Sr$_{2}$PtSe (P4/mmm, tetragonal) by PBEsol => C33 109.1 GPa, C44 16.50 GPa, Voigt-Reuss-Hill Poisson ratio ν$_{VRH}$ 0.274, longitudinal sound velocity v$_{l}$ (polycrystalline) 3.526 km s⁻¹, polycrystalline shear wave velocity 1.968 km s⁻¹, Θ$_{D}$ (elastic) 213.1 K
ordered In$_{0.5}$Al$_{0.25}$Ga$_{0.25}$S (Cm, monoclinic) by LDA => cell volume per atom 22.3 Å3/atom
dolomite-type BaB$_{2}$SnO$_{6}$ by LDA (remark: doubtful: it includes the strain energy of another functional's geometry) => heat of formation -2.76 eV/atom
MgAg2SiTe4 (I-42m), -1% biaxial strain in the (100) plane by r²SCAN => cell volume per atom 31.1 Å3/atom